First-principles data

## Cu4Si2Te3Se3 (P1)
revPBE0 results
remark: doubtful: it includes the strain energy of another functional's geometry
alloy formation enthalpy from the Cc parent compounds Cu2SiSe3 and Cu2SiTe3: 16.48 meV atom⁻¹